{"formula": "HfWO₄ (hafnium tungsten oxide)", "sg": "No. 14", "case": "(001) face, 10.2 Å thick layer", "xc": "DFT-LDA", "ionization potential [eV]": 4.21}
{"formula": "(112̄0)-oriented In₂BAs₃ surface", "sg": "No. 156", "case": "8.1 Å thick layer", "xc": "DFT (PBEsol)", "ionization potential [eV]": 4.78}
{"formula": "LuF3", "sg": "P-3m1", "case": "(11-20) surface, 7.7 Å film", "xc": "r2SCAN meta-GGA", "ionization potential [eV]": 9.22}
{"formula": "(010)-oriented Ge₂ScSbTe₅ surface", "sg": "No. 8", "case": "11.9 Å thick layer", "xc": "DFT (PBEsol)", "ionization potential [eV]": 4.75}
{"formula": "cadmium selenide (CdSe)", "case": "film with its surfaces parallel to the (101̄0) planes, roughly 11 Å in thickness, outermost Se sites occupied by Te", "xc": "DFT (PBE)", "ionization potential [eV]": 5.03}
{"formula": "(112̄0)-oriented ordered Mg₀.₅Zn₀.₅O surface", "sg": "No. 160", "case": "6.5 Å thick layer", "xc": "r²SCAN+rVV10", "ionization potential [eV]": 5.66}
{"formula": "ordered Al₀.₇₅Ga₀.₂₅Te₀.₅Se₀.₂₅S₀.₂₅", "case": "two-dimensional structure", "xc": "PBEsol+D3", "remark": "doubtful", "ionization potential [eV]": 5.67}
{"formula": "(110)-oriented ordered Mg₀.₅Cd₀.₅Se surface", "sg": "No. 31", "case": "7.6 Å thick layer", "xc": "r2SCAN meta-GGA", "ionization potential [eV]": 5.73}
{"formula": "(112̄0)-oriented AlBN₂ surface", "sg": "No. 160", "case": "14.2 Å thick layer", "xc": "HSE06 hybrid DFT", "remark": "doubtful: the cells may differ in a second way, such as a distortion that only some of them made, so their differences needn't come from the stated change", "ionization potential [eV]": 5.61}
{"formula": "Cd₂SbPS₆", "sg": "No. 8", "case": "two-dimensional structure, 2 ML", "xc": "PBE+D3", "remark": "doubtful", "ionization potential [eV]": 6.05}
{"formula": "carbon (C)", "sg": "No. 227", "case": "(111) face, d_slab = 16.5 Å, hydrogen termination", "xc": "r2SCAN meta-GGA", "ionization potential [eV]": 3.46}
{"formula": "tin monosulfide (SnS)", "sg": "No. 62", "case": "(010) face, 4.0 Å thick layer", "xc": "HSE06 hybrid DFT", "ionization potential [eV]": 5.54, "experiment": "SnS (Pnma): ionisation energy 4.71 eV (single crystal, 300 K, XPS)"}